DFT results

Crystal	Space group	Case	Functional	Density of states within about 0.2 eV of the Fermi level [states/eV per atom]
Sc2Zn5Hg	Amm2	keeping the Sc2Zn5In lattice	WC	0.507